DD-RSH-CAM gives hydrogen at an interstitial site (H_{i}) in Sr3Al2P4 (C2/c, no. 15) a transition level above valence band (+1/-1) of 1.51 eV and a transition level below conduction band (+1/-1) of 0.66 eV. r²SCAN+rVV10 with HSE06 band edges predicts that an aluminum-for-magnesium substitution (Al_{Mg}) in ordered Mg0.75Hg0.25Te (P-43m, no. 215) (in the growth that favours it most) has a formation energy with Fermi level in mid gap of 0.02 eV.